First-principles data

## titanium disilicide (TiSi₂) (Fddd, No. 70), migration of the iron interstitial, a is the shortest and c the longest lattice vector
r2SCAN results
remark: not checked against measurements
Em (3D): 1.26 eV
solution energy at the highest saddle point, relative to bulk Fe: 2.99 eV